InO4P (P3_121), +4.5% shear strain between [1-100] and [11-20]
functional: GGA-PBEsol
energy relative to the unstrained cell: 0.648 meV/atom
shear stress: 0.337 GPa

AgIn (P-6m2), +3% biaxial strain in the (0001) plane
functional: GGA-PBEsol
remark: doubtful
energy relative to the unstrained cell: 10.76 meV/atom

CdLi2Se4Si (I-4), +1.2% biaxial strain in the (001) plane
functional: PET-OMat-S (machine-learned potential)
energy relative to the unstrained cell: 0.849 meV/atom
mean in-plane stress, positive in tension: 0.437 GPa

Hf3Se5Te3Zr (Pm), -3% biaxial strain in the (001) plane
functional: r2SCAN+rVV10
energy relative to the unstrained cell: 17.59 meV/atom
mean in-plane stress, positive in tension: -3.757 GPa